| crystal | space group | system | method | valence band maximum below the vacuum level [eV] |
|---|---|---|---|---|
| Zn2SSe | P3m1, #156 | (11-20) surface, 3.9 Å film | DFT-LDA | 6.35 |
| Al2SeS | R3m | sheet, 1 layer | r²SCAN+D4 | 6.31 |